We ran SCAN0 on monoclinic CaAuO2 [C2/m, monoclinic] and found that its computed energy band gap is 3.2 eV.

When rhombohedral Pb4CdSTe4 [R-3m, rhombohedral] (+3% uniaxial deformation along [1-100], cell otherwise fixed) is calculated with r2SCAN0+SOC, the computed energy band gap is 1.1 eV.

When trigonal YCuSe2 [P3m1, trigonal] is calculated with HSE06, the length of lattice vector a is 4.093 Å, the c-axis length is 6.459 Å, the mass per unit volume is 5.499 g/cm³ and the average nearest-neighbor distance ⟨d_NN⟩ is 2.542 Å. When YCuSe2 (trigonal, P-3) is measured, the density is 5.57 g/cm³ (X-ray).

We ran PET-OMat-S (machine-learned potential) on rutile tin dioxide [P4_2/mnm, tetragonal] ((110) biaxial strain, ε = +3.6%) and found that its lattice thermal conductivity at room temperature, averaged over x, y and z is 19.09 W/mK, its basal-plane (⊥ c) lattice thermal conductivity at room temperature is 16.75 W/mK, its κ_ph ∥ c at room temperature is 23.79 W/mK and its κ_l,avg (300 K, no isotope scattering) is 19.68 W/mK. As measured, unstrained SnO2 (P42/mnm) has a thermal conductivity of 0.311 W/(cm K) (ceramic, 315 K, 98 wt% SnO2, bulk density 6.5 g/cm3). As measured, unstrained SnO2 (rutile, P42/mnm) has a thermal conductivity of 55 W/(m K) (in the basal plane). As measured, unstrained SnO2 (tetragonal, P42/mnm) has a thermal conductivity of 51.4 W/(m K) (single crystal, along c, 298 K, laser flash).

We ran LDA on RbAgF2 [R-3m] and found that its lowest optical phonon frequency at Γ (imaginary shown as negative) is 82.28 cm-1.

When orthorhombic Mg4SeTe3 [Cmmm, orthorhombic] is calculated with r²SCAN, the formation enthalpy is -1.1 eV/atom.

When Cs4Ca2MgZnAs4 [I-42m] is calculated with PBEsol, the formation enthalpy is -0.7 eV/atom.

When rhombohedral Pb5S2Se3 [R-3m, rhombohedral] is calculated with PET-OMAD-S (machine-learned potential), the formation enthalpy is -0.5 eV/atom.

We ran r²SCAN on orthorhombic Li2LaPd2 [Fmmm, orthorhombic] and found that its volume per atom is 20 Å³/atom.

When monoclinic Cu2In2SeSTe2 [C2, monoclinic] is calculated with r²SCAN, the computed energy band gap is 0.2 eV.

We ran r²SCAN on Li2PbGeS4 [I-42m] and found that its lowest optical phonon frequency at Γ (imaginary shown as negative) is 12.69 cm-1.

When Al2BAs3 [P3m1] (+3% biaxial strain in the (0001) plane, other dimensions held) is calculated with PBEsol, the strain energy is 19.45 meV atom⁻¹ and the avg. in-plane stress (+ = tension) is 4.966 GPa.

We ran MACE-MPA-0 (machine-learned potential) on CaGa2TiO6 [R3] and found that its elastic modulus C44 is 47.80 GPa, its ν_H is 0.343, its polycrystalline longitudinal sound velocity is 6.832 km s⁻¹, its transverse sound velocity v_t of the polycrystalline aggregate is 3.337 km s⁻¹ and its θ_D from elastic constants is 500.8 K.

When MgHg3SeSTe2 [Pm] is calculated with PBEsol, the lowest optical phonon frequency at Γ (imaginary shown as negative) is 13.83 cm-1.

When tetragonal La3FeGe [P4mm, tetragonal] is calculated with N12, the volume per atom is 26 Å³/atom.

When rhombohedral Cd6SeTe5 [R3, rhombohedral] is calculated with r2SCAN+D3(BJ) (remark: doubtful), the ⟨ε_∞⟩ is 7.219 and the long-wavelength refractive index n_∞ averaged over polarisation directions is 2.687.

We ran PBEsol on Zr2Ti [I4/mmm] and found that its electronic DOS in a window of about ±0.4 eV centered on the Fermi energy is 1.660 states/eV per atom, its polarization-averaged intraband plasma energy is 5.163 eV, its unscreened plasma energy in the basal plane is 4.983 eV, its c-axis unscreened plasma energy is 5.505 eV, its orientationally averaged ρλ figure of merit is 7.176 10⁻¹⁶ Ω m² and its ab-plane ρ × λ is 7.586 10⁻¹⁶ Ω m².

When monoclinic In2Al4AsP3Sb2 [C2, monoclinic] is calculated with HSE06, the computed energy band gap is 1.2 eV.

We ran PBEsol on YSc2AlN4 [Pm] and found that its directional harmonic mean hole mass ⟨1/m_h*⟩⁻¹ is 0.523 m_0, its isotropic shear modulus μ (Hill approximation) is 47.57 GPa, its polycrystalline Young's modulus (Hill) is 128.9 GPa, its ν_H is 0.355 and its polycrystalline longitudinal sound velocity is 7.218 km s⁻¹.

When hexagonal LaIrCu [P-6m2, hexagonal] is calculated with GAM (remark: doubtful: it relaxed to a cell whose proportions differ from the given one's by over 8%), the lowest optical phonon frequency at Γ (imaginary shown as negative) is 88.00 cm-1.

When cubic MgSnF6 (magnesium hexafluorostannate) [Fm-3m, cubic] (under an applied pressure of 4 GPa) is calculated with optB88-vdW, the volume per atom is 15 Å³/atom.

When Li5PSe [P4/mmm] is calculated with r²SCAN (remark: doubtful), the directional harmonic mean hole mass ⟨1/m_h*⟩⁻¹ is 0.476 m_0.

When monoclinic RbNaMgO2 [C2/c, monoclinic] ((001) biaxial strain, ε = +1.5%) is calculated with TM, the strain energy is 1.940 meV atom⁻¹ and the avg. in-plane stress (+ = tension) is 1.312 GPa.

When tetragonal SnSi5 [I-4m2, tetragonal] is calculated with GW (G0W0@HSE06), the computed energy band gap is 1.0 eV.